HSE predicts that the (110) surface of ScPdAg (space group I4mm) (9.7 Å film) has an electron work function of 3.73 eV.
LDA predicts that a substitutional antimony impurity at the cadmium site in Cd1 Cs2 Mg1 P2 (space group P-4m2, No. 115) (site fraction 1/8) has a ΔE<sub>sub</sub> of 2.02 eV.
SOGGA predicts that C1 Sc1 Se1 Y1 (11-20) (space group P6<sub>3</sub>mc, No. 186) (thickness t = 9.0 Å) (remark: doubtful: it includes the strain energy of another functional's geometry) has a surface energy per unit area of 1.50 J/m^2.
GGA-PBEsol predicts that Bi1 O2 Tb2 (1 0 0) (space group I4/mmm, No. 139) (thickness t = 7.7 Å) has a surface energy per unit area of 1.01 J/m^2.
r²SCAN gives a neutral nitrogen-site vacancy (site 4 of 7) in Al4 Ga4 N7 P1 (space group Cm, No. 8) (32-atom host supercell) an average outward relaxation of the first-neighbor shell around the defect of -0.004 angstrom and a maximum host-atom displacement Δr<sub>max</sub> of 0.240 angstrom.
HSE06+D3(BJ) gives a bismuth substitutional in orthorhombic black P (site fraction 1/24) (remark: doubtful: it includes the strain energy of another functional's geometry) a ΔE<sub>sub</sub> of 0.71 eV.
BLYP predicts that Sn1 V1 (0 0 1) (space group I4/mmm, No. 139) (thickness t = 22.3 Å) has an electronic DOS in a window of about ±0.2 eV centered on the Fermi energy of 0.691 states/eV per atom.
HISS gives Li1 O3 Ru1 (0 0 1) (space group Pnma, No. 62) (thickness t = 10.0 Å) (remark: doubtful: it includes the strain energy of another functional's geometry) a surface energy per unit area of 0.06 J/m^2.